First-principles data

Compound, Space group, Case, Functional, Remark, Result
fergusonite LuNbO4, -, -, DFT-r2SCAN, -, hole mass (harmonic mean over directions) 1.833 m_e
Mn4Si7, "P-4c2, No. 116", -, LAK, doubtful, hole mass (harmonic mean over directions) 2.431 m_e
ScInSi2O7, "Imma, No. 74", -3% (001) biaxial strain, DFT-PBEsol, doubtful, hole mass (harmonic mean over directions) 1.433 m_e
ScHfTaO6, P-31c, -, DFT-r2SCAN, -, hole mass (harmonic mean over directions) 1.159 m_e; shear modulus (Hill average) 94.05 GPa; Young's modulus (Hill average) 240.9 GPa; elastic constant C11 370.0 GPa; elastic constant C12 166.5 GPa
Ca2NCl, "R-3m, No. 166", -, DFT (LDA), doubtful, hole mass (harmonic mean over directions) 2.325 m_e
BaSrZr3O8, "Cm, No. 8", -, r2SCAN+rVV10, doubtful, hole mass (harmonic mean over directions) 3.354 m_e
Ba2ULi2S5, C2/m, -, optB88-vdW+U+SOC, -, "hole mass (harmonic mean over directions) 0.576 m_e; largest spin moment on one atom 1.697 μB; largest orbital moment on one atom, in size 2.639 μB"
C16H8F6O6S2, P-1, at 1.5 GPa, rVV10, doubtful, hole mass (harmonic mean over directions) 2.272 m_e
C10H10Cl2HgN6O2, P-1, -, SCAN+rVV10, doubtful, hole mass (harmonic mean over directions) 1.917 m_e
C4O2S4, P21/c, -, r2SCAN+D3(BJ), -, hole mass (harmonic mean over directions) 3.323 m_e
NaCdI3, "R-3, No. 148", -1% (0001) biaxial strain, PBEsol+D3(BJ), doubtful, hole mass (harmonic mean over directions) 0.984 m_e
LaAgTiO4, P4/nmm, -, DFT-r2SCAN, -, hole mass (harmonic mean over directions) 1.427 m_e
HgZn4Te5, "R3m, No. 160", uniaxially strained by +2% along [0001], WC, -, hole mass (harmonic mean over directions) 0.154 m_e
RbNaMnH6, F-43m, -, rSCAN, doubtful, hole mass (harmonic mean over directions) 2.968 m_e
Ta2MoO8, Cmm2, -, DFT-r2SCAN, -, hole mass (harmonic mean over directions) 2.373 m_e
SnSiO4, P312, +3% biaxial strain in the (0001) plane, mBJ, doubtful, hole mass (harmonic mean over directions) 5.896 m_e
Sc2Al2B3N7, Imm2, -, vdW-DF-C09, -, hole mass (harmonic mean over directions) 1.477 m_e
Ca3SbBrCl2, "P4/mmm, No. 123", -, BEEF-vdW, -, hole mass (harmonic mean over directions) 0.395 m_e; shear modulus (Hill average) 20.42 GPa; Young's modulus (Hill average) 50.20 GPa; elastic constant C11 69.97 GPa; elastic constant C12 10.05 GPa
C2H3As, "Cmc2_1, No. 36", -, rVV10, -, hole mass (harmonic mean over directions) 1.601 m_e
Pr2Zr2O5S2, "I4/mmm, No. 139", -, DFT-r2SCAN, doubtful, hole mass (harmonic mean over directions) 3.778 m_e
CdClI, "P2_1/m, No. 11", "uniaxially strained by +3.6% along [001], zero transverse strain", r2SCAN+D3(BJ), doubtful, hole mass (harmonic mean over directions) 0.724 m_e
Ga3Al2As4Sb, "Cm, No. 8", -, DFT-r2SCAN, -, hole mass (harmonic mean over directions) 0.175 m_e
BaSrSbI, "R3m, No. 160", -, DFT-r2SCAN, -, hole mass (harmonic mean over directions) 0.680 m_e; shear modulus (Hill average) 13.18 GPa; Young's modulus (Hill average) 33.12 GPa; elastic constant C11 44.23 GPa; elastic constant C12 14.46 GPa
Cu2InAlO4, P2/m, -1% biaxial strain in the (100) plane, DFT-PBEsol, -, "hole mass (harmonic mean over directions) 1.132 m_e; energy relative to the unstrained cell 1.760 meV/atom; mean in-plane stress, positive in tension -2.168 GPa"